Formula & Symmetry & System & Theory & Remark & top zone-centre optical mode [cm^-1] \\
\hline
ZrCoSi4 & Amm2 & - & PET-OMat-S (machine-learned potential) & without LO-TO splitting & 422 \\
ordered GeS$_{0.5}$Se$_{0.5}$ & - & nanosheet, uniaxial strain ε$_{xx}$ = +1%, x ∥ shortest lattice vector & CHGNet 0.3.0 (machine-learned potential) & doubtful: it relaxed to a cell whose proportions differ from the given one's by over 8%; without LO-TO splitting & 230 \\
elpasolite Cl$_{6}$Cs$_{2}$LaLi & Fm-3m, #225 & pressure: 4 GPa & PBEsol+D3(BJ) & without LO-TO splitting & 390 \\
monoclinic CoGe$_{4}$NiPd$_{2}$ & Pm, #6 & - & MACE-MPA-0 (machine-learned potential) & without LO-TO splitting & 231 \\
trigonal ordered Hg$_{0.5}$Zn$_{0.5}$S & P3m1, #156 & - & PET-OMat-S (machine-learned potential) & without LO-TO splitting & 316 \\
tetragonal BaO$_{6}$SrTi$_{2}$ & P4/mmm, #123 & - & GGA-PBEsol & without LO-TO splitting & 746 \\
Pb2SSe & R-3m & - & GGA-PBEsol & without LO-TO splitting & 189 \\
chalcopyrite AlCuTe$_{2}$ & - & - & SevenNet-l3i5 (machine-learned potential) & without LO-TO splitting & 308 \\